formula  space group  method  remark  E_form [eV/atom]  measured
Ba2SiSe4  P21/m  GGA-PBEsol  -  -1.48  -
ZrMo₂CN₂  P3m1  PET-MAD-S 1.6 (machine-learned potential)  -  -0.58  -
ordered Rb₀.₅K₀.₅TlCl₂  P2/m  mBEEF  -  -1.72  -
ordered In₀.₅Ga₀.₂₅Al₀.₂₅P  P-4m2  DFT-LDA  -  -0.34  -
Mo4C3  R3m  DFT-LDA  doubtful: it includes the strain energy of another functional's geometry  -0.05  -
LaBrI₂  Cmcm  r2SCAN+D3(BJ)  -  -2.21  -
Ca2Cu2PAs  P-6m2  r²SCAN  -  -0.97  -
ordered RbZnP₀.₅As₀.₅  P-6m2  PET-OMat-S (machine-learned potential)  -  -0.43  -
alpha-copper indium diselenide  -  DFT-LDA  -  -0.35  formation enthalpy = -200 kJ/mol
YAgNiGe2  I-4m2  DFT-LDA  doubtful: it includes the strain energy of another functional's geometry  -0.52  -
HfZrNbN3  P-6m2  PET-MAD-S 1.6 (machine-learned potential)  -  -1.75  -
ordered MgZn₀.₇₅Hg₀.₂₅As  P1  DFT-LDA  doubtful: it includes the strain energy of another functional's geometry  -0.27  -